DFT results

C8H8Br4 in P21/c by HSE06+D3 (remark: doubtful) → electron band mass 2.16 m₀
N6 Zn1 in C2 by AM05 → orientationally averaged effective hole mass (harmonic average) 2.173 m₀
In1 La1 S2 in R-3m, at 1 GPa by r²SCAN → orientationally averaged effective hole mass (harmonic average) 0.377 m₀
H6 Pb1 Pt1 in R-3m by r²SCAN → orientationally averaged effective hole mass (harmonic average) 1.147 m₀
Mo2 N4 V1 Zr1 in P2/m, P2/m order with 22% unlike pairs by GGA-PBEsol → near-Fermi-level density of states (DOS, window half-width ≈ 0.4 eV) 0.394 states/eV per atom, ΔE relative to the P2/m ordered structure (44% unlike pairs) 9.124 meV/atom
Cu1 P2 Zr1 in P4/nmm, at 3 GPa by HSE → mean atomic volume 14.7 Å³ per atom
cubic perovskite KNbO3, +1% uniaxial strain along [001], other dimensions held by HSE → mean NN distance 2.159 Å, smallest first-neighbour distance of oxygen 1.990 Å, distance from oxygen to the furthest atom in its first coordination sphere 2.010 Å
cubic K2IrBr6 by GGA-PBEsol → theoretical VBM–CBM gap 0.00 eV